As(Te)-P(Te) in zinc-blende cadmium telluride (charge +2, atom: Cd with 1 P at 2.50 Å and 2 Te at 2.78 to 2.79 Å, 2.5 Å from the defect) was studied in PBEsol ΔSCF on r2SCAN geometries (remark: such values missed their lab check, which had only other elements), where its core-level Cd 3d binding-energy shift (relative to the perfect crystal) equals 0.68 eV.